Simulation summary

## NbTaO5 [Cm]
DFT (PBEsol) results
remark: doubtful: it includes the strain energy of another functional's geometry
energy of mixing from Ta2O5 and Nb2O5 in the C2/m structure: 1.763 meV/atom